Crystal; Symmetry; Case; Theory; Result
trigonal Ga2Al4N3P3; P3m1; -; DFT-r2SCAN; "lattice constant a 3.500 Å; lattice constant c 17.12 Å"
Ga5Al2Sb7; I-4m2; Te substituting for Sb (site 4 of 4), 1 in 14; DFT-r2SCAN; "lattice constant a 4.383 Å; lattice constant c 42.89 Å; mean distance from the doped site to its 4 nearest neighbours 2.746 Å; change in volume per atom 1.413 %"
trigonal barium calcium tin oxide (Ba3CaSn2O9); P-3m1; -; DFT-r2SCAN; "lattice constant a 5.964 Å; lattice constant c 7.407 Å"
triclinic Ga3BN2As2; P1; -; DFT-r2SCAN; "lattice constant a 3.455 Å; lattice constant b 5.968 Å; lattice constant c 6.625 Å; density 5.640 g/cm³; mean distance to the nearest neighbour 1.913 Å; mean distance from B to its nearest neighbour 1.561 Å"
tetragonal Ta-W-Mo compound TaWMo14; P4/mmm; -; DFT-r2SCAN; "lattice constant a 6.320 Å; lattice constant c 6.320 Å"
orthorhombic La-Ru-Zn compound La5Ru2Zn; Fmmm; hafnium on the lanthanum site (Hf_La) (3-fold site), sublattice concentration 1/20; DFT-PBEsol; "lattice constant a 11.08 Å; lattice constant b 11.04 Å; lattice constant c 13.49 Å; mean distance from the doped site to its 3 nearest neighbours 2.704 Å; change in volume per atom -1.729 %"
trigonal PbSn2Se2Te; P3m1; antimony on the tin site (Sb_Sn) (next to 3 Se and 3 Te), sublattice concentration 1/8; DFT-r2SCAN; "lattice constant a 4.389 Å; change in volume per atom -0.025 %"
cubic tungsten dinitride (WN2); Fd-3m; tantalum on the tungsten site (Ta_W), sublattice concentration 1/8; DFT-r2SCAN; "lattice constant a 8.548 Å; mean distance from the doped site to its 4 nearest neighbours 1.915 Å; change in volume per atom 1.570 %"
RuAl2; Fddd; In substituting for Al, 1 in 32; DFT-r2SCAN; "lattice constant a 4.724 Å; lattice constant b 8.010 Å; lattice constant c 8.809 Å; mean distance from the doped site to its 10 nearest neighbours 2.719 Å; change in volume per atom 1.066 %"
Pt7Cu5; C2; -; DFT-r2SCAN; "lattice constant a 8.920 Å; lattice constant b 8.126 Å; lattice constant c 4.664 Å"
rhombohedral cesium rubidium tin oxide (CsRbSn2O3); R-3m; sulfur on the oxygen site (S_O), sublattice concentration 1/12; DFT-r2SCAN; "lattice constant a 6.239 Å; lattice constant c 16.31 Å; mean distance from the doped site to its 2 nearest neighbours 2.516 Å; change in volume per atom 5.038 %"
monoclinic ferrous tantalate (FeTa2O6); C2/m; -; DFT-PBEsol; "lattice constant a 9.771 Å; lattice constant b 3.763 Å; lattice constant c 6.547 Å"
hexagonal manganese copper germanide (Mn3Cu4Ge2); P-62m; -; DFT-PBEsol; "lattice constant a 6.906 Å; lattice constant c 2.709 Å"
Nb2Al; I4/mcm; -; DFT-r2SCAN; "lattice constant a 6.336 Å; lattice constant c 5.194 Å"
orthorhombic lanthanum rhodium zinc germanide (La2Rh4ZnGe3); C222; tin on the germanium site (Sn_Ge) (4-fold site), sublattice concentration 1/9; DFT-r2SCAN; "lattice constant a 6.001 Å; lattice constant b 6.005 Å; lattice constant c 10.41 Å; mean distance from the doped site to its 4 nearest neighbours 2.677 Å; change in volume per atom 1.333 %"
tetragonal MgCu2GeTe4; I-42m; palladium on the copper site (Pd_Cu), sublattice concentration 1/8; DFT-r2SCAN; "lattice constant a 6.155 Å; lattice constant c 12.07 Å; mean distance from the doped site to its 4 nearest neighbours 2.628 Å; change in volume per atom 0.504 %"
orthorhombic ordered CuGa0.5Al0.5O2; Imm2; -; DFT-r2SCAN; "lattice constant a 2.904 Å; lattice constant b 22.72 Å; lattice constant c 5.043 Å"
Ta3FeS6; P6322; Mn substituting for Fe, 1 in 4; DFT-PBEsol; "lattice constant a 5.677 Å; lattice constant c 11.65 Å; mean distance from the doped site to its 6 nearest neighbours 2.440 Å; change in volume per atom 2.439 %"
orthorhombic Ta3Nb3As2P4; Imm2; -; DFT-r2SCAN; "lattice constant a 3.368 Å; lattice constant b 3.369 Å; lattice constant c 34.66 Å"
Rb2Ag2HfS4; C222; Sr substituting for Rb, 1 in 8; DFT-r2SCAN; "lattice constant a 6.059 Å; lattice constant b 13.51 Å; lattice constant c 6.066 Å; mean distance from the doped site to its 18 nearest neighbours 3.865 Å; change in volume per atom -0.440 %"
Heusler Co2MnGa; Fm-3m; zinc on the manganese site (Zn_Mn), sublattice concentration 1/8; DFT-r2SCAN; "lattice constant a 5.712 Å; mean distance from the doped site to its 8 nearest neighbours 2.424 Å; change in volume per atom 1.816 %"
hexagonal Bi2Si3O9; P6_3/m; iron on the silicon site (Fe_Si), sublattice concentration 1/6; DFT-r2SCAN; "lattice constant a 6.913 Å; lattice constant c 9.505 Å; mean distance from the doped site to its 4 nearest neighbours 1.776 Å; change in volume per atom 1.629 %"
monoclinic lithium manganese bromide (Li2MnBr5); Cm; germanium on the manganese site (Ge_Mn), sublattice concentration 1/4; DFT-r2SCAN; "lattice constant a 10.45 Å; lattice constant b 8.477 Å; lattice constant c 6.200 Å; mean distance from the doped site to its 5 nearest neighbours 2.426 Å; change in volume per atom 1.520 %"
orthorhombic cesium rubidium gold phosphide (CsRbAuP); Amm2; tellurium on the phosphorus site (Te_P) (6-fold site), sublattice concentration 1/8; DFT-r2SCAN; "lattice constant a 6.566 Å; lattice constant b 10.75 Å; lattice constant c 7.713 Å; mean distance from the doped site to its 2 nearest neighbours 2.687 Å; change in volume per atom 1.893 %"